First-principles data

1. reaction Al(iPr-amd)(C2H5)2* → Al(iPr-amd)(C2H5)* + C2H5* on Al/Co-terminated CoAl(110), iPr-amd: N,N'-diisopropylacetamidinate: RPBE//rev-vdW-DF2 (remark: this method puts whole depositions too far uphill) ΔE of reaction with adsorbates at infinite separation -1.25 eV
2. thermal ALD of molybdenum films on Mo(110) from MoOCl3, with HCOOH as the second reactant, doses: 10 Pa for 2 s then 100 Pa for 10 s, with 5 s purges: a mean-field microkinetic model on RPBE//rev-vdW-DF2 (worse than guessing on published processes) (remark: this model missed its lab check; saturation is unsure, as dense layers rebuild the surface; no growth of Mo; that may be false, as this functional puts deposition too far uphill) net areal density of Mo atoms added per cycle at 100 °C 0.00 atoms/nm², net areal density of Mo atoms added per cycle at 300 °C 0.00 atoms/nm², net areal density of Mo atoms added per cycle at 400 °C 0.00 atoms/nm²
3. triclinic ordered GeSe0.75S0.25 (P-1), C(S), an ordered alloy, with the pure elements as reservoirs: rev-vdW-DF2 with HSE06 band edges (remark: not checked against measurements) defect formation enthalpy with the Fermi energy at midgap 3.35 eV, preferred defect charge q with the electron chemical potential at mid-gap -2 e
4. [Ru(C4H4NO2)(H2O)5]²⁺(aq), octahedral, doublet, ligand bound by 1 amide N; ligand, in any protonation state: succinimidate: B3LYP-D4/C-PCM with no outer waters bond length from Ru to the ligand's amide N 2.071 Å, shortest Ru–OH2 bond length 2.029 Å, length of the longest ruthenium–water bond 2.135 Å
5. an O vacancy in amorphous Ga-Zn oxide (Ga:Zn = 5:1), 174-atom sample no. 2, Fermi level at the conduction band minimum, against ½O2: DD-PBE0 (remark: a learned potential made the glass; not checked against measurements) E_f at the most stable site (q = +2) 4.55 eV, E_f at the most stable site (q = 0) 3.08 eV
6. alpha-quartz silica, N(O), net spin 2 μB at charge +1 and 1 μB at charge 0: HISS (remark: such values missed their lab check) E_rel (q = +1, from the q = 0 geometry) 1.57 eV, dimensionless Huang–Rhys coupling constant S for the defect relaxing in charge state +1 from its charge 0 geometry 30, effective mode energy in charge state +1, one-dimensional +1/0 configuration coordinate 44 meV, E_rel (q = 0, from the q = +1 geometry) 1.73 eV, dimensionless Huang–Rhys coupling constant S for the defect relaxing in charge state 0 from its charge +1 geometry 31, effective mode energy in charge state 0, one-dimensional +1/0 configuration coordinate 49 meV
7. Langmuir–Hinshelwood step cyclo[C(CHCH3)CHCHCHCHCH](a) + O(a) → cyclo[C(CHCH2)CHCHCHCHCH](a) + OH(a) over Ru(0001): rev-vdW-DF2 (remark: not checked against measurements) ΔE of reaction with adsorbates at infinite separation 0.37 eV
8. hydrolytic cleavage of the germanium–silicon bond of the SiGe model compound GeH2(SiH3)-SiH3 by H2O in an aqueous medium, 3 further explicit waters, in pure water, an alternative to the lowest path found, direct path with no adduct: DLPNO-CCSD(T)/CBS//B3LYP-D4 plus ωB97M-V/SMD solvation (remark: this method missed its lab check; ωB97M-V's barriers for Ge and SiGe are far above those from measured etch rates) largest free energy barrier at 25 °C measured from the reactants or any preceding minimum 217.6 kJ mol⁻¹
9. gaseous CrO⁺, cation of: chromium monoxide: ωB97M-V//ωB97X-D3(BJ) ground-state multiplicity 4
10. mono-Cl-terminated Si(100)-(2×1) (one Cl bonded to each dimer atom), etch step (*Si)2(*SiCl)Si• + SF4(g) → (*Si)2(*SiCl)SiF + SF3(g) (the dangling bond taking F from SF4), 1.18 nm² cell: HSE06-D3(BJ)//r²SCAN+rVV10 (remark: this method missed its lab check on barriers; semilocal DFT tends to lower or remove radicals' barriers) barrier height measured from the adsorbed state 0.21 eV, ETS relative to the separated reactants 0.00 eV, ETS − E_products(ads) 1.79 eV, Ea,overall (largest rise from any state to a later one, incl. desorption) 0.21 eV
11. wurtzite Al0.67Sc0.33N with Ca on 4.17% of the cation sites and Ti on 4.17% of the cation sites, stress-free, one quasi-random Al28Sc16Ti2Ca2N48 cell, single domain: PBEsol (remark: not checked against measurements) C11 274 GPa, C12 148 GPa, C13 132 GPa, C33 167 GPa, C44 93 GPa
12. one H2O molecule on free-standing pristine monolayer InSe, in its well within the opening: r²SCAN+rVV10 (remark: an electronic state is unsure) longest O-H bond length in the molecule 0.988 Å, pore expansion (mean in-plane displacement of the nearest atoms away from the guest) 0.13 Å, maximum atomic displacement in the sheet 0.30 Å, total spin magnetic moment 0.00 μB
13. amorphous Al2O3 with 7.2 F/nm², reaction Al* + F* + Ga(NMe2)3(g) → Al(NMe2)* + GaF(NMe2)2(g) at a top Al atom (originally bonded to 2 O and 2 F), 1.11 nm² cell: RPBE//r²SCAN+rVV10 (remark: not checked against measurements; one patch of a glass that a learned potential made; the surface is metastable, as it has a lower form) reaction energy of ligand uptake 0.38 eV
14. Si-Ge bond breaking by HF(aq) in SiGe modeled as a Si(GeH3)3-GeH3 cluster, 3 further explicit waters, etchant at 1 mol/L, associative path: r²SCAN-D4/SMD//B3LYP-D4 (remark: this method missed its lab check) ΔGRC relative to isolated reactants (T = 25 °C) 27.8 kJ mol⁻¹, Gibbs energy change at 25 °C on going from the separated reactants to transition state 1 (Si-F formation accompanied by 2 H transfers) 102.3 kJ mol⁻¹, Gibbs free energy at 25 °C of adduct intermediate Int1 referenced to the infinitely separated reactants 87.4 kJ mol⁻¹, Gibbs free energy of the second intermediate (bond cleaved, new group on the central atom) relative to the separated reactants at 25 °C 110.5 kJ mol⁻¹, Gibbs free energy of TS3 (2 H transfers) relative to the separated reactants at 25 °C 112.4 kJ mol⁻¹, relative free energy of the product complex (PC) at 25 °C, with the sum of the isolated reactants set to zero 1.0 kJ mol⁻¹
15. gas-phase reaction Mo(CO)5 + Si(OH)(CH3)(OSiH3)2 → MoH(OSi(CH3)(OSiH3)2)(CO)5, second reactant: a molecular model of a silanol beside a methyl; surface modeled: a low-k organosilicate: PBE0-D3(BJ)//ωB97X-D3(BJ) (remark: not checked against measurements) H(TS) − H(separated reactants) at 298 K on the singlet (S = 0) surface 71.8 kJ mol⁻¹
16. amorphous InGaZnO4 with 6.9 OH per nm², C atom (bonded to 3 H and N; one of 10 alike) of intact adsorbed Ta(NMe2)5, coverage 0.86 per nm²: r²SCAN ΔSCF on r²SCAN+rVV10 geometries (remark: its lab check passed, but had no case like this; one small patch, and a learned potential made the glass; the surface is metastable, as it has a lower form; at best metastable, as a reacted form is lower) EB(C 1s) (adsorbate-free surface E_vac = 0, calibrated to one experimental line) 289.90 eV